[r2SCAN] CaNiGa2 (space group #63), r²SCAN geometry, a < c < b setting: ballistic-limit conductance per cross-sectional area, current crossing the (001) plane = 0.682 ×10¹⁵ S/m², ballistic-limit conductance per cross-sectional area, current crossing the (100) plane = 0.610 ×10¹⁵ S/m², ballistic-limit conductance per cross-sectional area, current crossing the (010) plane = 0.416 ×10¹⁵ S/m², ballistic-limit conductance per cross-sectional area, current crossing the (110) plane = 0.596 ×10¹⁵ S/m², ballistic-limit conductance per cross-sectional area, current crossing the (101) plane = 0.627 ×10¹⁵ S/m², ballistic-limit conductance per cross-sectional area, current crossing the (011) plane = 0.635 ×10¹⁵ S/m²
[PBEsol] BaIn2 (space group Imma), r2SCAN structure, axes a < b < c: ballistic-limit conductance per cross-sectional area, current crossing the (111) plane = 0.161 ×10¹⁵ S/m²